Computed values

According to rev-vdW-DF2, SiH2Cl2 adsorbed on Co/Si-terminated CoSi(100) precovered with 3.4 CO per nm² (1.17 nm² cell) has a shortest bond from adsorbate Cl to surface Co of 2.33 Å, a shortest bond from adsorbate Si to surface Co of 2.22 Å, a shortest bond from adsorbate H to surface Co of 1.52 Å, a longest Cl-Si bond length within the adsorbate of 2.28 Å and a longest Si-H bond length within the adsorbate of 1.89 Å.